crystal, system, functional, remark, energy of the pair of substitutional Ru and a vacancy on Cu sites above the most stable state of Ru there [eV]
Ru diffusion along the coincidence interface of Cu(111) with Si-terminated 3C-SiC(111), "matched at 13:9 surface cells, rotated by 13.9°, SiC strained by -1.4% and -1.4%", RPBE, the same calculation in r2SCAN missed its lab check; an idealized interface; may depend on the cell's width, 0.86